Computed values

Calculations on the (100) surface of FrCdP [P4/nmm] (11.2 Å film) with mBEEF yield an electron affinity of 2.60 eV.

Calculations on the (100) face of orthorhombic Gd2Te3 [Pnma, No. 62] (17.9 Å film) with HSE (remark: doubtful: it includes the strain energy of another functional's geometry) yield an E_surf of 0.44 J m⁻².